Computed values

Compound	Case	Method	Remark	Result
a-SiO2 slab with 4.1 surface OH per nm²	reaction O-[C4H12NSi]* + AlMe3 → O-AlMe2* + [C4H12NSi]Me (AlMe3 = trimethylaluminium) at a full inhibitor layer of bis(dimethylamino)dimethylsilane (bound by SiMe2(NMe2)2 + H* → SiC4H12N* + C2H7N; 2.1 per nm²), 1.45 nm² supercell, gas pressure 10 Pa	transition-state theory on HSE06-D3(BJ)//r²SCAN+rVV10	not checked against measurements; one patch of a glass that a learned potential made; the slab has a lower form; with estimated vibrations	log10 of the forward rate constant from the adsorbed state (s⁻¹) at 250 °C -6.0
amorphous Si3N4 with 4.3 NH2 and 4.3 NH per nm²	reaction RuO4 → RuO4* (in which the surface's Si-N bond parts) at a full inhibitor layer of benzotriazole (bound by benzotriazole + NH2* → C6H4N3* + NH3; 3.4 per nm²), 1.16 nm² cell, gas at 10 Pa	transition-state theory on optB88-vdW//r²SCAN+rVV10	not checked against measurements; a structure isn't fully relaxed; from a constrained structure, not a true saddle; its edge-sharing tetrahedra may be unusually reactive; one patch of a glass that a learned potential made; the slab has a lower form; with estimated vibrations	log10 of the forward rate constant from the adsorbed state (s⁻¹) at 250 °C -22.8
amorphous Al2O3 with 7.2 OH per nm²	reaction O-H* + MoCl5 → O-MoCl4* + HCl at a full inhibitor layer of butylsilane (bound by SiH3(nBu) + H* → SiC4H11* + H2; 2.7 per nm²), 1.11 nm² cell, gas at 10 Pa	transition-state theory on rev-vdW-DF2//r²SCAN+rVV10	not checked against measurements; an unconfirmed saddle; one patch of a glass that a learned potential made; the slab has a lower form; with estimated vibrations	log10 of the forward rate constant from the adsorbed state (s⁻¹) at 400 °C 3.7
aminated m-HfO2(001) with 3.8 bridging NH2/nm² and 3.8 bridging OH/nm²	reaction aniline → NHPh* + H* (by N-H scission), 1.06 nm² supercell, gas pressure 10 Pa	transition-state theory on HSE06-D3(BJ)//r²SCAN+rVV10	r2SCAN+rVV10 missed its lab check on sticking probabilities; the slab has a lower form; with estimated vibrations	log10 of the forward rate constant from the adsorbed state (s⁻¹) at 250 °C 5.8
Ru (0001), bare	reaction Hf(NMe2)4 → Hf(NMe2)3* + NMe2* (Hf(NMe2)4 = tetrakis(dimethylamido)hafnium) at a full inhibitor layer of benzenethiol (bound by PhSH → C6H5* + S* + ½ H2; 1.9 per nm²), 1.57 nm² supercell, gas pressure 10 Pa	transition-state theory on optB88-vdW//r²SCAN+rVV10	not checked against measurements; an unconfirmed saddle; the inhibitors move aside, over an unknown barrier; with estimated vibrations	log10 of the forward rate constant from the adsorbed state (s⁻¹) at 250 °C -9.0
bare W(110)	reaction Ta(NtBu)(NMe2)3 → Ta(NtBu)(NMe2)2* + NMe2* (Ta(NtBu)(NMe2)3 = (tert-butylimido)tris(dimethylamido)tantalum) at a full inhibitor layer of butanethiol (bound by BuSH → C4H9* + S* + ½ H2; 2.7 per nm²), less one molecule per cell,, 1.48 nm² cell, gas at 10 Pa	transition-state theory on rev-vdW-DF2//r²SCAN+rVV10	not checked against measurements; a higher saddle may lie on the way; the inhibitors move aside, over an unknown barrier; with estimated vibrations	log10 of the forward rate constant from the adsorbed state (s⁻¹) at 250 °C 11.4